First-principles data

- corundum (Al2O3), point defect Ru_Al, charge -1, no free-carrier scattering, 1e20 defects/cm³, averaged over directions: r²SCAN + T-matrix and Boltzmann transport (remark: this method missed its lab check on dopants that give free carriers) lattice thermal conductivity at 300 K (with only the defect's mass change) 31.3 W/(m K)
- zinc-blende InAs [F-43m], Li on In's site, charge -2, no free-carrier scattering, 1e20 defects/cm³: HSE06 (partly with r²SCAN force constants) + T-matrix and Boltzmann transport (remark: the same calculation in r2SCAN missed its lab check on dopants that give free carriers; the defect's scattering is probably a little low; the change in the bonds probably reaches beyond the atoms calculated) lattice thermal conductivity at 300 K (with only the defect's force-constant change) 14.2 W/(m K)
- β-Si3N4 [P63/m, #176], point defect Ge_Si, charge -2, Ge relaxed off the site, like an interstitial beside a vacancy, no free-carrier scattering, 1e20 defects/cm³, averaged over directions: HSE06 (partly with r²SCAN force constants) + T-matrix and Boltzmann transport (remark: the same calculation in r2SCAN missed its lab check on dopants that give free carriers; the defect's scattering is probably a little low; may not be converged in the phonon mesh; this method makes the pure crystal's conductivity far too high) lattice thermal conductivity at 300 K (free paths limited by boundaries to 20 nm) 16.4 W/(m K), lattice thermal conductivity at 300 K (free paths limited by boundaries to 100 nm) 29.4 W/(m K), lattice thermal conductivity at 300 K (free paths limited by boundaries to 1000 nm) 48.7 W/(m K)
- 3C-SiC [F-43m], Pd on C's site, charge +2, no free-carrier scattering: r²SCAN + T-matrix and Boltzmann transport (remark: this method missed its lab check on dopants that give free carriers; the defect's scattering is probably a little low; may not be converged in the phonon mesh; rough, as it's largely extrapolated to long waves) lattice thermal conductivity at 300 K (1e21 defects/cm³) 56.9 W/(m K)